DFT results

Compound & Space group & Case & observed & Method & Remark & Result \\
\hline
InBi2 & P6/mmm & +0.8% uniaxial strain along [1-100] & - & r2SCAN & - & volume 31.3 Å³/atom \\
IrIn2BiO8 & Cmmm & - & - & r2SCAN & - & lattice constant a 6.746 Å; lattice constant b 6.927 Å; lattice constant c 6.558 Å; density 8.224 g/cm³; mean distance to the nearest neighbour 2.016 Å \\
C2H6Zn & P21/c & - & - & HSE06+D3 & - & calculated band gap 5.60 eV \\
Ti$_4$Nb$_5$ & P$\bar{3}$m1 & - & - & r2SCAN+SOC & - & volume 17.5 Å³/atom \\
La$_3$Rh$_2$ZnGa$_2$ & Ima2 & - & - & PET-OMat-S (machine-learned potential) & - & transverse speed of sound in a polycrystal 1.301 km/s; elastic Debye temperature 152.9 K \\
MnPt$_2$ & C2/m & - & - & optPBE-vdW & - & magnetic moment 0.00 μB/atom \\
Ru$_2$Mo$_2$Si$_3$Ge & P4mm & - & - & HSE06 & - & density of states within about 0.2 eV of the Fermi level 0.553 states/eV per atom \\
CsRbIrCl$_4$Br$_2$ & I$\bar{4}$m2 & (001) biaxial strain, ε = +3.6% & - & optB88-vdW & doubtful: the smearing may have much effect on the result & density of states within about 0.2 eV of the Fermi level 1.140 states/eV per atom; largest spin moment on one atom 0.000 μB \\
ScLaSe$_3$ & P2$_1$/m & - & - & MGGAC & - & electron effective mass 0.84 m_e \\
Mg$_8$S$_5$Se$_2$Te & P3m1 & - & - & sX-LDA & - & calculated smallest direct gap 1.478 eV \\
In$_3$NAsSb & Cm & Cm-type order, 67% pairs of dissimilar atoms & - & HSE06 & doubtful: it includes the strain energy of another functional's geometry & formation energy 0.07 eV/atom \\
Zr$_3$PtS$_6$Se$_2$ & P3m1 & - & - & rev-vdW-DF2 & - & calculated band gap 0.27 eV \\
La4Bi3Te & P2/c & -1% biaxial strain in the (100) plane & - & PBEsol & - & density of states within about 0.4 eV of the Fermi level 0.362 states/eV per atom; energy relative to the unstrained cell 1.576 meV/atom; mean in-plane stress, positive in tension -0.734 GPa \\
SrPd$_3$B & Imma & - & - & MACE-MPA-0 (machine-learned potential) & - & shear modulus (Hill average) 28.29 GPa; Young's modulus (Hill average) 74.66 GPa; Poisson's ratio (Hill average) 0.320; longitudinal speed of sound in a polycrystal 3.810 km/s; transverse speed of sound in a polycrystal 1.962 km/s; elastic Debye temperature 245.7 K \\
Be1 Hg4 S2 Se4 Zn1 & Cm & - & - & r2SCAN & - & formation energy -0.46 eV/atom \\
GaBSi4As2 & I-4 & on the lattice of GaBSi4P2 & - & LAK & - & calculated smallest direct gap 0.483 eV \\
NbGe$_2$O$_6$ & P$\bar{3}$1m & - & - & r2SCAN & - & density 6.059 g/cm³; mean distance to the nearest neighbour 1.919 Å; lattice constant a 4.874 Å; lattice constant c 4.451 Å; mean distance from the Nb site to its 6 nearest neighbours 2.061 Å \\
CuCrTe$_2$ & R$\bar{3}$m & - & - & PBEsol & - & volume 26.1 Å³/atom \\
Ru6CoSi7 & P4/mmm & - & - & r2SCAN & - & density of states within about 0.4 eV of the Fermi level 0.226 states/eV per atom; shear modulus (Hill average) 102.5 GPa; Young's modulus (Hill average) 273.5 GPa; elastic constant C11 507.4 GPa; elastic constant C12 161.8 GPa; elastic constant C13 151.7 GPa \\
RbCoO$_6$Br & P312 & same cell size and shape as RbCoO$_6$I & - & PBEsol+DMFT & - & largest lasting moment of a d shell in the paramagnet 0.969 μB; largest instantaneous moment of a d shell 1.569 μB \\
cubic BaTiO$_3$ & Pm$\bar{3}$m & - & a = 3.996 Å (cubic perovskite), density = 6 g/cm³ (cubic perovskite, approximate) & r2SCAN & - & lattice constant a 3.998 Å; density 6.061 g/cm³; mean distance to the nearest neighbour 2.164 Å; shortest distance from O to its first shell of neighbours 1.999 Å; longest distance from O to its first shell of neighbours 1.999 Å \\
FeRuGa & Cm & - & - & optPBE-vdW & not the ground state & density of states within about 0.4 eV of the Fermi level 0.881 states/eV per atom; spin polarisation near the Fermi level 1.65 %; largest spin moment on one atom 2.242 μB \\
Ni$_3$Mo$_2$Al & P4/mmm & - & - & PBEsol & - & elastic constant C33 296.1 GPa; elastic constant C44 159.9 GPa; Poisson's ratio (Hill average) 0.297; longitudinal speed of sound in a polycrystal 6.494 km/s; transverse speed of sound in a polycrystal 3.490 km/s; elastic Debye temperature 501.9 K \\
HfZrCdC & Amm2 & +1.12% shear strain between [100] and [010] & - & SevenNet-0 (machine-learned potential) & - & energy relative to the unstrained cell 0.281 meV/atom; shear stress 0.456 GPa \\